* rhombohedral Cd3BeS2Te2(11-20) surface (space group No. 160), 6.3 Å film: PBEsol ionization energy 5.64 eV
* β-BiF3(100) surface, 6.5 Å film: PBEsol ionization energy 7.75 eV
* orthorhombic ordered Sn0.25Si0.75(100) surface (space group No. 59), 10.1 Å film, hydrogen-capped: MS-B86bl ionization energy 4.78 eV
* tetragonal ordered AlP0.4Sb0.6(100) surface (space group No. 119), 4.2 Å film: PBEsol ionization energy 5.01 eV
* monoclinic SnZnCu2SeTe3(010) surface (space group No. 8), 4.2 Å film: GAM ionization energy 5.15 eV
* orthorhombic BiVO3(100) surface (space group No. 62), 8.4 Å film: r2SCAN ionization energy 4.03 eV
* rhombohedral SnBaO3(11-20) surface (space group No. 148), 11.4 Å film: r2SCAN ionization energy 5.81 eV; vs experimental value: SnBaO3 (Pm-3m): ionisation energy 7.01 eV
* rhombohedral HfCaO3(11-20) surface (space group No. 148), 11.0 Å film: r2SCAN ionization energy 6.33 eV
* AgBSe2, Al substituting for B in a sheet, 1 in 8: HSE06 (remark: doubtful) ionization energy 6.09 eV
* monoclinic Pb2CaO2Cl2 (space group No. 12), two-dimensional (2D) nanosheet, 1 layer: r2SCAN+rVV10 ionization energy 6.41 eV
* orthorhombic Ga3In2As2Sb3(100) surface (space group No. 44), 6.5 Å film: HSE06 ionization energy 4.87 eV
* orthorhombic ZrCuNaTe3(001) surface (space group No. 62), 10.8 Å film: HISS ionization energy 5.21 eV
* trigonal VInMgCl6(11-20) surface (space group No. 149), 12.6 Å film: N12-SX (remark: doubtful: this k-mesh is coarse for a metal) ionization energy 7.02 eV
* monoclinic HgCu2SiSSe3(010) surface (space group No. 8), 12.0 Å film: MS-PBEl ionization energy 5.35 eV
* GeO2 (space group Pna21), (010) surface, 7.2 Å film: r2SCAN+rVV10 ionization energy 8.13 eV
* trigonal ScCsGeBr6(11-20) surface (space group No. 149), 10.5 Å film: r2SCAN ionization energy 6.46 eV
* MgCaO2, (010)-oriented slab, about 9 Å thick, with Cu for the outermost Mg: HSE06 ionization energy 5.17 eV
* monoclinic SnTi2Ca2O8(110) surface (space group No. 12), 5.3 Å film: vdW-DF2 ionization energy 7.39 eV
* monoclinic HgCu2GeSSe3(010) surface (space group No. 8), 12.1 Å film: PBEsol ionization energy 5.33 eV
* orthorhombic InCaBr3(110) surface (space group No. 63), 8.0 Å film: HSE06 ionization energy 6.42 eV
* monoclinic Pb4O2SBr2(010) surface (space group No. 12), 8.1 Å film: r2SCAN ionization energy 5.26 eV
* Sn3Se4 (space group C2/m), (001) surface, 12.4 Å film: r2SCAN+rVV10 ionization energy 5.03 eV
* tetragonal YbCs2Cl4(100) surface (space group No. 139), 5.3 Å film: v2-sregTM (remark: 4f levels left out) ionization energy 6.43 eV
* perite (BiPbO2Cl), (110) face, 20.4 Å film: LAK ionization energy 5.54 eV